Computed values

Q: What does r2SCAN+U+rVV10 give for VKCl₃ (P6₃/mmc)?
A: The conduction-band effective mass parallel to the ab plane is 4.3 m0 and the electron effective mass along c is 14 m0.

Task: estimate the r2SCAN+rVV10 result for Cu₂PbCs₂Br₆ (C2/m).
Answer: electron effective mass along [010] 0.29 m0, conduction-band effective mass at 7° from the c axis 0.31 m0 and electron effective mass m* along a direction tilted 7° from the reciprocal axis a* 0.39 m0

Q: What does r2SCAN+U give for RbCr3O8 (C2/m)?
A: The electron effective mass along [010] is 2.4 m0, the effective mass of electrons at an angle of 7° to the crystallographic a axis is 7.9 m0 and the electron effective mass at 7° from c* is 28 m0.

Q: What does r2SCAN+rVV10 give for C₁₀H₁₂MoO₂S₄ (P-1)?
A: The effective mass of electrons at an angle of 4° to [1−1−1] is 2.8 m0 and the electron effective mass m* along a direction tilted 21° from the reciprocal axis a* is 5.1 m0.

Task: estimate the DFT (r2SCAN) result for WMn2P12 (C2/c).
Answer: electron effective mass along [010] 0.47 m0, electron effective mass m* along a direction tilted 7° from the reciprocal axis a* 0.66 m0 and conduction-band effective mass at 7° from the c axis 3.1 m0

Task: estimate the DFT (r2SCAN) result for Na2MnRh2Se6 (C2/m).
Answer: electron effective mass along [010] 1.7 m0, effective mass of electrons at an angle of 2° to the crystallographic a axis 2.1 m0 and electron effective mass at 2° from c* 2.5 m0

Task: estimate the DFT (r2SCAN) result for Ag₂Ba₅F₁₂ (C2/m).
Answer: electron effective mass along [010] 0.70 m0, effective mass of electrons at an angle of 4° to [10−1] 0.74 m0 and effective mass of electrons at an angle of 23° to [101] 0.80 m0

Q: What does DFT (r2SCAN) give for SrBr₂·2H₂O (C2/c)?
A: The conduction-band effective mass at 6° from the c axis is 0.34 m0, the electron effective mass along [010] is 0.35 m0 and the electron effective mass m* along a direction tilted 6° from the reciprocal axis a* is 0.39 m0.

Task: estimate the r2SCAN+rVV10 result for InGeF₃ (P2₁/m).
Answer: electron effective mass along [010] 0.43 m0, electron effective mass at 18° from c* 1.3 m0 and effective mass of electrons at an angle of 18° to the crystallographic a axis 2.8 m0

Q: What does DFT (r2SCAN) give for Ba2GdO3Br (P4/nmm)?
A: The conduction-band effective mass parallel to the ab plane is 0.56 m0 and the electron effective mass along c is 6.8 m0.

Q: What does r2SCAN+rVV10 give for BeHg₄Se₅ (I-4)?
A: The conduction-band effective mass parallel to the ab plane is 0.028 m0 and the electron effective mass along c is 0.032 m0.

Task: estimate the r2SCAN+U result for ZnAlMoO4 (Cmcm).
Answer: electron effective mass along c 0.35 m0, electron effective mass along [010] 0.41 m0 and effective electron mass in the a direction 0.44 m0